DFT results

Formula  Symmetry  System  Method  ΔE_sub [eV]
FeB-type titanium monosilicide  Pnma  Sb_Ti defect, 1 in 16  DFT (PBEsol)  4.79